Calculated properties

According to r2SCAN+SOC, the (110) face of cubic PbS2 (Pa-3) (slab thickness = 9.7 Å) has an ionization potential of 4.76 eV. At the SCAN+rVV10 level, the (001) face of orthorhombic Cs3H2F (Immm) (slab thickness = 13.0 Å) shows an ionization potential of 3.16 eV. According to TPSS, the (001) surface of α-CsReO4 (I41/amd) (14.7 Å film) has an ionization potential of 7.38 eV. According to r2SCAN, the (100) face of theta-Al2O3 (slab thickness = 5.7 Å) has an ionization potential of 7.31 eV. According to PBEsol, the (001) face of monoclinic GaCuOS (P21/c) (slab thickness = 5.9 Å) has an ionization potential of 5.90 eV. According to HISS, the (11-20) surface of KIrF6 (R-3m) (3.8 Å film) has an ionization potential of 9.29 eV. At the HLE17 level, a 2D sheet of WTe2 shows an ionization potential of 5.85 eV. At the HSEsol level, the (101) surface of BaSr2Sc2O6 (I4/mmm) (4.0 Å film) shows an ionization potential of 5.43 eV.